PBEsol on HSE06 geometries gives a complex of an yttrium dopant on an aluminum site and a scandium dopant on an aluminum site (YAl–ScAl) in wurtzite AlN (charge -1, spin 1/2, about C1 symmetry, nucleus: Al with 4 N at 1.83 to 1.91 Å, 3.13 Å from the atom with the most spin) an e²qQ/h of ²⁷Al of 3.56 MHz and a spin density integrated over the atom's Voronoi cell of 0.007 electrons.

PBEsol on HSE06 geometries gives a complex of a silicon dopant on an aluminum site and a silicon dopant on an aluminum site (SiAl–SiAl) in theta-Al$_{2}$O$_{3}$ (charge -1, spin 1/2, on the Al site with 4 O at a mean 1.77 Å and the Al site with 6 O at a mean 1.93 Å, about Cs symmetry, nucleus: Al with 6 O at 1.84 to 1.98 Å, 3.23 Å from the atom with the most spin, mean of 2 alike) (remark: this charge is never the stable one) an e²qQ/h of ²⁷Al of -4.14 MHz and a spin density integrated over the atom's Voronoi cell of 0.012 electrons.